## SnSiO4 [Cmmm]
r2SCAN+D3(BJ) results
computed energy gap: 3.11 eV